formula  symmetry  case  functional  remark  result  measured
WO3  Im-3  Mo-on-W substitution (Mo_W), sublattice concentration 1/8  HSE03  -  calculated largest spacing between adjacent energy levels near the Fermi level 0.998 eV; calculated highest occupied to lowest unoccupied eigenvalue gap 0.998 eV  WO3 (P21/c): band gap 2.8 eV (n-type)
NaLaTi2O6  P4/mmm  -  r2SCAN  -  mean atomic volume 11.7 Å³/atom  -
SnGeSe4  P-3m1  Bi substituting for Sn, 1 in 4  PBE+D3(BJ)  doubtful  lattice constant c 11.48 angstrom; ΔV_atom/V_atom -0.450 %  -
Sr2Co2O5  P4/mmm  neutral Sr vacancy, 36-atom cell  PBE  -  mean outward NN displacement Δr around the defect 0.056 angstrom; maximum atomic displacement in the host lattice 0.150 angstrom  -
In2NAs  P3m1  (11-20) face, 7.7 Å thick layer  revPBE  -  CBM depth below vacuum 4.20 eV  -
InAl2P3  P3m1  neutral In-on-P antisite (next to 3 Al and 1 In), 24-atom cell  LAK  -  calculated largest spacing between adjacent energy levels near the Fermi level 0.377 eV; calculated highest occupied to lowest unoccupied eigenvalue gap 0.000 eV  -
MoSeTe  P63mc  two-dimensional structure, 3 layers thick  r2SCAN  -  calculated lowest direct band-gap energy E_dir 0.234 eV  -
ZrGeTe4  Cmc21  -  vdW-DF2  doubtful: the gap is so narrow that the bands may be inverted  mh* (harmonic average over directions) 0.378 m0  -
ordered In0.5Ga0.5Se  Pm  -  PBE+D3(BJ)  -  mean atomic volume 26.8 Å³/atom  -
SiAl2  P-3m1  (10-10) surface, 22.2 Å film  PW91  -  electronic density of states near the Fermi level (within about 0.2 eV) 0.398 states/eV per atom  -
Ge3N4  I-43d  -  PBE0  -  calculated largest spacing between adjacent energy levels near the Fermi level 4.033 eV; calculated highest occupied to lowest unoccupied eigenvalue gap 4.033 eV  -
Ga2Al2PSb3  Pm  Sn substituting for Sb (site 3 of 3), 16.7% Sn  PBEsol  -  unit cell dimension a 7.000 angstrom; lattice constant b 4.119 angstrom; lattice constant c 7.361 angstrom; ⟨d⟩ from the doped site to its 4 NNs 2.636 angstrom; ΔV_atom/V_atom -0.365 %  -
ordered W0.25Mo0.75Te2  Pmm2  neutral Mo vacancy (V_Mo) (site 2 of 3), 24 atoms per supercell  HSE06  -  calculated highest occupied to lowest unoccupied eigenvalue gap 0.000 eV  -
ordered MoSe0.25S0.75Te  -  two-dimensional structure  Stillinger-Weber (force field)  -  mean 2D Young's modulus 78.35 N/m  -
WSeS  C2/m  two-dimensional structure, 1-layer  PBE  doubtful: it includes the strain energy of another functional's geometry  formation energy -0.71 eV atom⁻¹  -
WP  -  slab cut parallel to the (100) plane, ca. 11 Å thick, outermost phosphorus exchanged for nitrogen  LDA  -  electronic density of states near the Fermi level (within about 0.2 eV) 0.616 states/eV per atom  -